Within r²SCAN+D3(BJ)-ATM, Na3Tl2InO6 (C2/m) is found to have a direction-averaged hole mass m_h (harmonic mean) of 1.307 m_0.

NaCu2PSe2S2 (Fmm2) was studied in LDA (remark: doubtful), where its direction-averaged hole mass m_h (harmonic mean) equals 0.583 m_0.

TlIn3H4S4 (P1) was studied in LDA, where its direction-averaged hole mass m_h (harmonic mean) equals 1.305 m_0.

Within HLE16, PtS6F2 (C2/m) is found to have a direction-averaged hole mass m_h (harmonic mean) of 1.796 m_0.

Mg4CdTe5 (R3m) was studied in LDA, where its direction-averaged hole mass m_h (harmonic mean) equals 0.334 m_0.

Sr3VBiO8 (R3m) was studied in r²SCAN+D3(BJ)-ATM (remark: doubtful), where its direction-averaged hole mass m_h (harmonic mean) equals 4.900 m_0.

Sc2SiGeTe6 (R3) was studied in optPBE-vdW, where its direction-averaged hole mass m_h (harmonic mean) equals 0.304 m_0.

Within r²SCAN, Li2TlGaS4 (I-4) (remark: doubtful: two programs disagree under PBEsol) is found to have a direction-averaged hole mass m_h (harmonic mean) of 0.874 m_0.

CaMnCr4Se8 (F-43m) was studied in HSE06, where its direction-averaged hole mass m_h (harmonic mean) equals 0.599 m_0 and its maximum local spin moment equals 4.564 μB.

La6MoO12 (R-3) was studied in r²SCAN, where its direction-averaged hole mass m_h (harmonic mean) equals 2.814 m_0.

YCd2NbO6 (R3) was studied in r²SCAN, where its direction-averaged hole mass m_h (harmonic mean) equals 2.330 m_0.

CsKYInCl6 (R3) was studied in r²SCAN (remark: doubtful), where its direction-averaged hole mass m_h (harmonic mean) equals 1.144 m_0.